According to GW (G0W0 from PBEsol), C7H6P2 (space group P2_1) has a theoretical lowest direct bandgap of 4.223 eV. At the r2SCAN-L level, Ba2SiO4 (space group P2_1/m) (under biaxial strain of -1.2% in the (100) plane) shows a theoretical lowest direct bandgap of 4.738 eV. At the rVV10 level, C2H4O2SSe (space group Pc) (-3% strain along [010], no Poisson relaxation) shows a theoretical lowest direct bandgap of 2.983 eV. At the HSE level, Hg3BeTe4 (space group P-4m2) shows a theoretical lowest direct bandgap of 0.557 eV.